First-principles data

Formula  Case  Theory  Remark  ¹⁷O quadrupolar coupling constant C_Q [MHz]
a-InGaZnO₄  O atom (bonded to 3 In; 3.77 Å from the defect) at interstitial H (charge -1; as a hydroxyl; nearest metals Ga at 2.3 Å, In at 2.8 Å, In at 2.9 Å, In at 3.2 Å and In at 3.3 Å)  HSE06 on r²SCAN geometries  such values missed their lab check; a learned potential made the glass; it may ionize in a larger cell; metals trap two of the electrons, and in HSE06 such forms are almost never as stable as charge +1  5.22